DFT results

Within PBEsol on HSE06 geometries, a vacancy of N next to interstitial H in beta-Si3N4 [P63/m] (charge -1, spin 1/2, on the N site with 3 Si at a mean 1.74 Å, about C1 symmetry, nucleus: Si with 3 N at 1.79 to 1.82 Å, 2.79 Å from the atom with the most spin) (remark: this charge is never the stable one) is found to have a Voronoi atomic spin population ρ of 0.135 electrons.
Within HSE06, C on Si's site next to Sb on Si's site in diamond cubic Si [Fd-3m] (charge 0, spin 1/2, about C3v symmetry, nucleus: Si with 4 Si at 2.35 to 2.37 Å, 3.49 Å from the atom with the most spin, mean of 3 alike) is found to have a Voronoi atomic spin population ρ of 0.015 electrons, an atomic s spin population ρs (PAW sphere) of 0.001 electrons, a p-projected spin magnetization within the atom's PAW sphere of 0.001 electrons and a d-projected spin magnetization within the atom's PAW sphere of 0.001 electrons.